First-principles data

formula	space group	system	functional	average O–Ge bond length (2 bonds of the defect O, 64-site supercell, single k-point) [Å]	average S–Ge bond length (2 bonds of the defect S, 64-site supercell, single k-point) [Å]
diamond-cubic Ge	Fd-3m	S on Ge's site next to interstitial O, at the measured lattice, charge 0, C1 symmetry	HSE06	1.761	2.329